zinc-blende GaP [F-43m], Cu on Ga's site, charge -1, spin 1/2, about C1 symmetry, nucleus: P with 4 Ga at 2.36 to 2.39 Å, 5.93 Å from the atom with the most spin | PBEsol on HSE06 geometries (remark: the isotropic part lacks core polarization; in a test radical the isotropic part was over 25% off the all-electron value) | isotropic ³¹P hyperfine coupling constant: 25.2 MHz | dipolar ³¹P hyperfine coupling T (A∥ = A_iso + 2T): 13.5 MHz